Simulation summary

Q: What does r2SCAN+rVV10 give for a single Ta adatom on free-standing pristine monolayer h-BN under 6% biaxial tensile strain (saddle-point geometry for through-sheet diffusion)?
A: The distance from the sheet's mid-plane is 0.07 Å, the Bader charge of Ta is 1.86 e, the Hirshfeld moment of Ta is 0.81 μB, the net spin moment is 1 μB, the shortest Ta-N distance is 2.01 Å and the shortest Ta-B distance is 2.12 Å.

Q: What does r2SCAN+rVV10 give for single Pb atom on suspended 1H-MoS₂ monolayer with three S-column vacancies surrounding a single ring (at the site where it adsorbs) (remark: this method missed its lab check)?
A: The distance from the sheet's mid-plane is 2.50 Å.

Q: What does r2SCAN+rVV10 give for one S atom on free-standing graphene with a Stone-Wales defect (translocation transition state) (remark: bonds of the sheet break open; the atom heals the defect)?
A: The distance from the sheet's mid-plane is 1.37 Å, the Bader charge of S is 0.39 e, the magnetic moment in the PAW sphere of S is 0.03 μB, the shortest distance from the guest S to the sheet's C is 1.72 Å, the largest displacement of an atom of the sheet is 2.30 Å and the deformation energy of the sheet is 7.84 eV.

Task: estimate the r2SCAN+rVV10 result for one Se atom on free-standing pristine monolayer 1H-WSe2 (where it lands).
Answer: distance from the sheet's mid-plane 3.81 Å, Bader charge of Se -0.27 e, magnetic moment in the PAW sphere of Se 0.00 μB, shortest distance from the guest Se to the sheet's Se 2.24 Å, largest displacement of an atom of the sheet 0.10 Å and net spin moment 0.00 μB

Q: What does r2SCAN+rVV10 give for lone lead atom on a free-standing one-layer 1H-MoTe₂ membrane with one vacant Te column (two Te atoms missing) (saddle-point geometry for through-sheet diffusion)?
A: The distance from the sheet's mid-plane is 1.79 Å, the Bader charge of Pb is 0.00 e, the Hirshfeld moment of Pb is 0.05 μB, the net spin moment is 0.0 μB, the shortest Pb-Mo distance is 2.78 Å and the deformation energy of the sheet is 2.06 eV.

Q: What does r2SCAN+rVV10 give for a free-standing graphene sheet with one H atom on it and a V_6 pore (one missing hexagon) whose 6 edge atoms are replaced by O (at the point of landing)?
A: The distance from the sheet's mid-plane is 1.39 Å, the Bader charge of H is 0.07 e, the magnetic moment in the PAW sphere of H is 0.02 μB, the shortest distance from the guest H to the sheet's C is 1.11 Å, the largest displacement of an atom of the sheet is 0.42 Å and the net spin moment is 1 μB.

Q: What does r2SCAN+rVV10 give for single Cs atom on free-standing monolayer 1H-WS₂ with a V_WS6 vacancy complex (one W and its six S neighbours missing) (saddle-point geometry for through-sheet diffusion)?
A: The distance from the sheet's mid-plane is 0.76 Å, the Bader charge of Cs is 0.60 e, the Hirshfeld moment of Cs is 0.07 μB, the net spin moment is 1 μB, the shortest Cs-W distance is 3.29 Å and the shortest Cs-S distance is 3.44 Å.

Task: estimate the r2SCAN+rVV10 result for one S atom on free-standing monolayer 1H-MoS2 with two S vacancies, one in each face and as close as they can be (at the point of landing).
Answer: distance from the sheet's mid-plane 1.62 Å, Bader charge of S -0.67 e, magnetic moment in the PAW sphere of S 0.00 μB, shortest distance from the guest S to the sheet's Mo 2.37 Å, largest displacement of an atom of the sheet 0.16 Å and net spin moment 0.00 μB